Lu$_2$AsN$_2$ [I4/mmm], at 2 GPa / DFT-r2SCAN (remark: doubtful) / unit-cell parameter c 13.04 Å